Computed values

Task: estimate the CCSD(T)//ωB97X-D3(BJ) result for Te–I bond scission on electron attachment to gas-phase TeI giving Te⁻ and neutral I (remark: not checked against measurements).
Answer: thermodynamic threshold energy at 0 K -0.17 eV

Q: What does ωB97M-V//r2SCAN+rVV10 give for the reaction H* + H* → H2(g) (recombinative desorption) at the two atoms of one dimer (Si-H and Si-H) on H-covered Si(001)-2×1, strained by −3.0% in its plane (2.22 nm² cell) (remark: r2SCAN+rVV10 missed its lab check on barriers)?
A: The barrier height is 2.92 eV and the activation energy of the reverse reaction starting from the adsorbed products is 0.68 eV.

Q: What does PBEsol + Landauer transport give for the Σ27 (115)[1-10] symmetric tilt grain boundary in CsCl-type IrAl (remark: the same calculation in r2SCAN missed its lab check on pure metals' clean boundaries)?
A: The RA product is 9.35 fΩ m², the mean electron reflectance is 75.8 % and the Landauer conductance per unit cross-sectional area is 0.08102 ×10¹⁵ S/m².

Task: estimate the r²SCAN result for an In atom (with a share of the trapped electrons; neighbours O at 2.24, 2.26, 2.29, 2.30 and 2.34 Å; nearest metal Ga at 2.61 Å; 2.34 Å from the defect) at interstitial H (charge -1; as a hydroxyl; nearest metals In at 2.3 Å, In at 2.4 Å, In at 2.4 Å, In at 2.8 Å and In at 2.9 Å) in amorphous In-Ga-Zn oxide (In:Ga:Zn = 3:1:2) (remark: such values missed their lab check, which had only other elements; a learned potential made the glass; it may ionize in a larger cell; metals trap two of the electrons, and in HSE06 such forms are almost never as stable as charge +1).
Answer: ¹¹⁵In quadrupolar coupling constant C_Q -180 MHz and quadrupolar asymmetry 0.14

Q: What does r²SCAN give for an O atom (bonded to 1 In, 1 Ga and 1 Zn; to 2 In, 1 Ga and 1 Zn without the defect; 1.60 Å from the defect) at interstitial H (charge -1; as a hydroxyl; nearest metals Ga at 2.3 Å, Zn at 2.5 Å, Zn at 2.6 Å, In at 3.0 Å and Zn at 3.1 Å) in amorphous InGaZnO₄ quenched at 3 K/ps (remark: not checked against measurements; a learned potential made the glass; it may ionize in a larger cell; metals trap two of the electrons, and in HSE06 such forms are almost never as stable as charge +1; without the cell's charged background, about 0.2 eV higher per unit of positive charge; with the core hole its sign may differ)?
A: The initial-state O 1s core-level binding energy shift relative to the O average in the defect-free film is -0.36 eV and the initial-state oxygen 1s core-electron binding energy minus that of the same atom without the defect is -0.67 eV.

Task: estimate the r2SCAN+rVV10 on rescaled rev-vdW-DF2 geometries result for substitutional Sb at a site 3.9 Å below the Pd(100) surface (remark: the same calculation in rev-vdW-DF2 missed its lab check on pure metals).
Answer: reaction energy of Sb-for-Pd substitution by SbH₃ gas, with 3/2 H₂(g) and solid Pd as by-products -3.52 eV

Q: What does HSE give for Crᵢ in α-AlF₃ (remark: the guest may have taken a host atom's site)?
A: The minimum Cr–F interatomic distance in charge state +3 is 1.83 Å, the minimum Cr–F interatomic distance in charge state -1 is 2.05 Å and the minimum Cr–F interatomic distance in charge state -2 is 2.06 Å.

Task: estimate the PBE0-D3(BJ)//ωB97X-D3(BJ) result for electron ionization of gaseous Sn(SiCl₃)Cl₃ with neutral loss of SnCl₃ to leave SiCl₃⁺ and 2 free electrons (remark: not checked against measurements).
Answer: thermodynamic threshold energy at 0 K 10.47 eV

Q: What does binary-encounter-Bethe (BEB) theory on Hartree-Fock orbitals with an ωB97M-V threshold give for gaseous Mo(allyl)2 (name: bis(allyl)molybdenum) (remark: not checked against measurements; Hartree-Fock's electronic state may differ from DFT's; a ground state's spin is unsure)?
A: The k_iz (Maxwellian, T_e = 2 eV) is 1.3e-15 m³/s, the k_iz (Maxwellian, T_e = 3 eV) is 7.5e-15 m³/s, the k_iz (Maxwellian, T_e = 5 eV) is 3.8e-14 m³/s and the k_iz (Maxwellian, T_e = 10 eV) is 1.6e-13 m³/s.

Q: What does HSE06 on r2SCAN+rVV10 geometries give for a free-standing (100) film of 6 cation layers cut from monoclinic (P21/c) Hf0.5Zr0.5O2 (Hf and Zr in alternate planes, with 2 × (O added as a peroxide) on each face per 27 Å² cell) (remark: not checked against measurements; the k-mesh can miss a band edge)?
A: The average bulk-based EA of the two surfaces is 4.74 eV.

Task: estimate the optB88-vdW//rev-vdW-DF2 result for Si-terminated PtSi(011) bearing a NH adlayer (axes b < a < c) (surface cell area 1.58 nm²) (remark: not checked against measurements; the surface itself rearranges; at best metastable in rev-vdW-DF2; lies above a mixture of thinner and denser layers in rev-vdW-DF2; may be far too high, as forms that rebuild the surface were set aside).
Answer: mean formation energy per adsorbate at 12.7 per nm², against NH₃(g) and H₂(g) 0.35 eV

Task: estimate the r2SCAN+rVV10 result for wurtzite AlN co-doped with Mg (25% of cation sites) and Ta (12.5% of cation sites) ((0001) film, in-plane biaxial strain +3%, a single quasi-random Al₃₀Mg₁₂Ta₆N₄₈ configuration) (remark: not checked against measurements).
Answer: c-axis longitudinal acoustic velocity with piezoelectric stiffening 7.29 km s⁻¹